Calculated properties

1. β-Si3N4(0001) with 6.0 F and 6.0 NH per nm², etch step (*N)2SiF2 + HF(g) + HF(g) → (*N)SiF3 + *NH + HF(g) (HF breaking the Si-N back bond, with a second HF as the proton's relay; once the site has reacted with 1 HF; the site also has a dative bond to *NH2), 1.50 nm² cell: transition-state theory on HSE06-D3(BJ)//r²SCAN+rVV10 (remark: r2SCAN+rVV10 missed its lab check on barriers; a higher saddle may lie on the way; a lower path may exist) decadic logarithm of the barrier-crossing rate constant in s⁻¹ from the adsorbed state at 25 °C -15.8, decadic logarithm of the barrier-crossing rate constant in s⁻¹ from the adsorbed state at 250 °C -4.0, decadic logarithm of the barrier-crossing rate constant in s⁻¹ from the adsorbed state at 600 °C 2.3
2. amorphous In-Ga oxide (In:Ga = 2:1), In atom (bonded to 6 O; 3.74 Å from the defect) at an O vacancy (charge +2; the missing O was bonded to 1 In and 2 Ga; nearest metals Ga at 2.6 Å, In at 2.7 Å, In at 2.9 Å, Ga at 2.9 Å and Ga at 3.5 Å): r2SCAN (remark: not checked against measurements; a learned potential made the glass; includes a lasting rearrangement of the glass; without the cell's charged background, about 0.2 eV higher per unit of positive charge; with the core hole its sign may differ) initial-state indium 1s core-electron binding energy minus its mean value in the film without defects 0.53 eV, initial-state ΔBE(In 1s) vs. the same atom without the defect -0.06 eV
3. wurtzite ZnO alloyed with Li and Ga at 25% and 25% of the cation sites, respectively, 0 GPa, one Zn<sub>24</sub>Li<sub>12</sub>Ga<sub>12</sub>O<sub>48</sub> quasirandom supercell, lowest of the unconstrained ferroelectric switching paths found, 48 formula units: HSE06 on r²SCAN+rVV10 geometries (remark: not checked against measurements) barrier height for polarization switching 36.9 meV per formula unit
4. hydroxylated monoclinic HfO2(001), with 7.6 bridging OH per nm², F atom (in ClF2; bonded to Cl) of reacted ClF3 (split into ClF2 (on Hf and O) and F (on Hf)), coverage 0.95 per nm²: r²SCAN ΔSCF on r²SCAN+rVV10 geometries (remark: not checked against measurements; other products may be lower) ΔBE_i(F 1s) vs. gas-phase ClF<sub>3</sub> (F bonded to Cl), mean over 3 such atoms 0.18 eV
5. Al(CH<sub>3</sub>)<sub>2</sub>Cl adsorbed on the Al/Ni-terminated (110) surface of NiAl precovered with 1.2 iPr-dad per nm², 1.64 nm² cell, iPr-dad: 1,4-diisopropyl-1,4-diazabutadiene: rev-vdW-DF2 shortest interfacial Al–Ni bond, adsorbate Al to surface Ni 2.50 Å, shortest Al_ads–Al_surf distance 3.00 Å, shortest interfacial Cl–Al bond, adsorbate Cl to surface Al 2.51 Å, max. Al-C bond length (adsorbate) 2.00 Å, adsorbate Al–Cl bond length 2.39 Å
6. amorphous In-Ga-Zn-O (In:Ga:Zn = 1:2:1), In atom (bonded to 6 O; to 5 O without the defect; 3.02 Å from the defect) at interstitial H (charge -1; as a hydroxyl; nearest metals Ga at 2.5 Å, In at 2.7 Å, In at 3.0 Å, Ga at 3.1 Å and Zn at 3.1 Å): r2SCAN (remark: not checked against measurements; a learned potential made the glass; it may ionize in a larger cell; metals trap two of the electrons, and in HSE06 such forms are almost never as stable as charge +1; without the cell's charged background, about 0.2 eV higher per unit of positive charge; with the core hole its sign may differ) initial-state indium 1s core-electron binding energy minus its mean value in the film without defects 0.23 eV, initial-state ΔBE(In 1s) vs. the same atom without the defect -0.08 eV
7. substitutional Ru on Co sites at the CoSi(001)/TiN(111) interface (B20 CoSi, Ti-terminated TiN), A = 1.15 nm² per solute, coincidence lattice of 6:15 surface meshes, azimuthal rotation 0°, TiN strained by 1.5% and -2.4%: r2SCAN (remark: not checked against measurements; an idealized interface, with no sites tried inside the TiN; r2SCAN probably overstates its magnetism; the host has moments that may be an artifact; the interface was relaxed in a higher electronic state; the conductor would break within itself first) ΔE<sub>FS</sub> of a substitutional solute, bulk CoSi site to CoSi fracture surface (negative if bound) -0.48 eV
8. α-cristobalite SiO2(101) with 4.9 single silanols per nm², band of the skeletal bend at Mo bonded to three N and O (mixed with the Mo-N stretch of N bonded to C and Mo; skeletal bend at C bonded to three C and N; the higher in wavenumber of 2 such; one mode per cell) at the reacting site after the step O-H* + Mo(NtBu)2(NMe2)2 → O-Mo(NtBu)2(NMe2)* + HNMe2, 1.6 nm² cell: PBEsol (remark: not checked against measurements; the product may have lower forms; rough, from few k-points) IR band intensity per simulation cell (sum over both field directions parallel to the surface) 89 km/mol
9. H<sub>3</sub>PO<sub>4</sub> cleavage of the Si-O bond in Si(CH<sub>2</sub>CH<sub>2</sub>CF<sub>3</sub>)(OH)<sub>2</sub>-OSiH<sub>3</sub>, a cluster model of a low-k film or silane monolayer, in aqueous solution, associative attack at 1 molar etchant, with 3 more water molecules included explicitly: B3LYP-D4/C-PCM (remark: this method missed its lab check; a lower path may exist) Gibbs energy change at 25 °C on going from the structure at the foot of the ωB97M-V barrier to the one at its top 88.9 kJ mol⁻¹
10. diffusion of the pair of substitutional Sn and a vacancy on Si sites along the coincidence interface of tetragonal MoSi2(110) with Ti-terminated TiN(111), coincidence-site match of 4:9 surface cells, θ = 0.1°, TiN strain 0.9%, 0.6%: r2SCAN (remark: this method missed its lab check; an idealized interface) migration energy along [-111] 2.65 eV, migration energy barrier for the in-plane direction perpendicular to [-111] 2.65 eV, lowest activation energy for migration along the boundary minus that in the bulk 1.80 eV
11. Ge<sub>4</sub>SeS<sub>3</sub> in P-1, selenium-site fluorine, atomically ordered alloy: HSE06 r<sub>min</sub>(F–Ge), charge state q = +1 2.06 Å, F displacement from the ideal lattice site, charge state +1 0.70 Å, r<sub>min</sub>(F–Ge), charge state q = -1 1.84 Å, F displacement from the ideal lattice site, charge state -1 1.01 Å
12. amorphous In-Ga-Zn oxide (In:Ga:Zn = 1:1:2), O atom (bonded to 1 In, 1 Ga and 1 Zn; 3.27 Å from the defect) at an O vacancy (charge 0; the missing O was bonded to 1 Ga and 2 Zn; nearest metals Zn at 1.6 Å, Ga at 1.6 Å, Zn at 2.1 Å, Zn at 3.3 Å and Ga at 3.3 Å): LAK on r²SCAN geometries (remark: such values missed their lab check; a learned potential made the glass; includes a lasting rearrangement of the glass) nuclear quadrupole coupling constant C_Q of ¹⁷O 4.82 MHz
13. CH<sub>3</sub>CH<sub>2</sub>I* → CH<sub>2</sub>CH<sub>2</sub>I* + H* on Ir(111) precovered with 2.9 PF<sub>3</sub>/nm², surface cell area 1.03 nm²: harmonic transition-state theory on r²SCAN+rVV10//rev-vdW-DF2 (remark: the same calculation in rev-vdW-DF2 missed its lab check on clean surfaces' barriers; any barrier to entering the layer is left out) decadic logarithm of the reactive sticking coefficient at 300 °C in the absence of blocking by the layer -0.2
14. amorphous SiO<sub>2</sub> on an amorphous InGaZnO<sub>4</sub> substrate, added O atom (bonded to 2 Zn at 1.93 to 2.05 Å and 2 In at 2.13 to 2.23 Å; 6.2 Å into the amorphous InGaZnO4 from the interface) at interstitial O (charge 0; 6.2 Å into the amorphous InGaZnO4 from the interface) in a stack: PBEsol ΔSCF on HSE06 geometries (remark: atoms' shifts narrowly missed their lab check; one small model of the interface; includes a wider rearrangement of the stack; atoms move off their sites) core-level shift (CLS) of O 1s from its mean binding energy inside the pristine (defect-free) amorphous InGaZnO<sub>4</sub> -0.45 eV, O 1s ΔBE (initial-state part, ref. mean BE inside a-InGaZnO<sub>4</sub> without the defect) -0.45 eV, final-state contribution to the O 1s core-level shift relative to the mean line inside defect-free amorphous InGaZnO<sub>4</sub> 0.00 eV
15. rhodium silicide in Pnma, silicon-site tin, chemical potentials bounded by the elemental phases or spontaneous vacancy formation, competing compounds not considered: r2SCAN (remark: not checked against measurements) defect formation energy of dissolved Sn, Rh-rich chemical potentials, bulk Sn reference -0.31 eV, defect formation energy of dissolved Sn, Si-rich chemical potentials, bulk Sn reference 1.38 eV
16. V_SiH complex close to the SiO<sub>2</sub>-on-polar-4H-SiC interface, d = 0.7 Å into 4H-SiC, interface 1: SiO<sub>2</sub>/Si-face 4H-SiC(0001): HSE06 (remark: one site in one model; the passivant doesn't stay bonded at the defect; the defect moves or rebonds away from this site; its depth differs with its charge) total spin moment in charge state +3 0.00 Bohr magnetons, distance from the H atom to its nearest bonded neighbor, O, in the +3 charge state 0.973 Å, partial charge of the hydrogen atom from intrinsic atomic orbitals, charge state +3 0.41 e
17. bare, unpassivated (111) Cu<sub>2</sub>O, surface Cu atom (bonded to H and O, and to Si of the adsorbate; 0.6 Å below the adsorbate-free surface's top heavy atom) beside reacted SiH4 (split into SiH3 (on Cu and O) and H (on Cu)), adsorbed at a surface density of 0.81 × 10¹⁴ per cm²: r²SCAN ΔSCF on r²SCAN+rVV10 geometries (remark: its lab check passed, but had no case like this; another termination may be more stable; the surface is metastable, as it has a lower form; includes a rearrangement of the slab; its calibration, in a metal, may not carry over; other products may be lower; less sure for a transition metal in a compound) BE(Cu 2p3/2) relative to E<sub>vac</sub> of the surface prior to adsorption (single-line experimental calibration) 938.10 eV
18. 4H-SiC in P63mc, W on Si's site, 4H polytype, quasi-cubic (k) Si site, charge +1, 1 unpaired electron, no free-carrier scattering, 1e20 defects/cm³, averaged over directions: r²SCAN + T-matrix and Boltzmann transport (remark: this method missed its lab check on dopants that give free carriers; the defect's scattering is probably a little low; leaves out scattering by the defect's spin or reorientation; rough, as its electronic state depends on the k-points) κ<sub>L</sub> (300 K, boundary MFP 20 nm) 24.1 W/(m K), κ<sub>L</sub> (300 K, boundary MFP 100 nm) 47.4 W/(m K), κ<sub>L</sub> (300 K, boundary MFP 1000 nm) 68.6 W/(m K)
19. ZrCl<sub>4</sub> adsorbed on fluorinated wurtzite ZnO(0001), with 5.6 bridging F per nm², coverage 0.92 per nm², reacted: split into ZrFCl3 (with F from the surface, on F and Zn) and Cl (on Zn), 1 Zr-Cl bond opened: rev-vdW-DF2//r²SCAN+rVV10 (remark: not checked against measurements; the slab has an unscreened polarization field; other products may be lower) reactive adsorption energy relative to the gas-phase molecule (negative = exothermic) -2.59 eV
20. clean (100) face of silicon with p(2×2)-ordered buckled dimers, band of the antisymmetric C-H stretch of CH3 bonded to N (mixed with the C-H stretch of CH3 bonded to N; the lower in wavenumber of 2 such; 2 modes per cell) at the reacting site after the step HfCp(NMe2)3 → Hf(C5H5)(NMe2)2* + NMe2*, cell area 1.2 nm²: PBEsol (remark: not checked against measurements; the product may have lower forms) out-of-plane IR intensity per cell 6.1 km/mol
21. rock-salt magnesium oxide, magnesium-site lithium paired with magnesium-site titanium, lowest-energy structure taken separately for each charge: HSE06 (remark: the supercell may bias an open shell's anisotropy; not checked against measurements) lowest (most negative or least positive) strain derivative of the formation energy among defect orientations, (001) biaxial tension, q = 0 -30 meV/%, (dE_f/dε_∥)_max over orientations, (001) biaxial strain, tension positive, q = 0 7 meV/%, dE_f/dε for uniaxial stress ∥ [110] (ε > 0 in tension, q = 0, min. over orientations) -15 meV/%, rate of change of the formation energy with uniaxial-stress tensile strain along [110], q = 0, highest value over orientations 3 meV/%
22. AlH(CH<sub>3</sub>)/Al<sub>3</sub>Sc(111) adsorption system (Al/Sc-terminated, precovered with 10.3 Sc atoms nm⁻²), surface cell area 1.16 nm²: r²SCAN+rVV10//rev-vdW-DF2 (remark: the same calculation in rev-vdW-DF2 missed its lab check on clean surfaces; may include the slab's own magnetism; an adsorbed state may be short-lived) formation energy from bulk Al and gaseous CH<sub>4</sub> -0.75 eV
23. gaseous Rh(Me-amd)(cod), name: (1,5-cyclooctadiene)(N,N'-dimethylacetamidinato)rhodium: binary-encounter-Bethe (BEB) theory on G0W0 levels//ωB97X-D3(BJ) (remark: not checked against measurements) total electron ionization cross section at 8 eV 0.407 Å², total electron ionization cross section at 10 eV 2.21 Å², total electron ionization cross section at 12 eV 4.71 Å², total electron ionization cross section at 15 eV 9.91 Å², total electron ionization cross section at 20 eV 19.9 Å², total electron ionization cross section at 30 eV 33.9 Å²
24. tungsten trioxide in P2<sub>1</sub>/c, tungsten-site manganese: r2SCAN Bader charge on Mn for defect charge state q = -2 2.08 e, Bader charge on Mn for defect charge state q = -4 1.99 e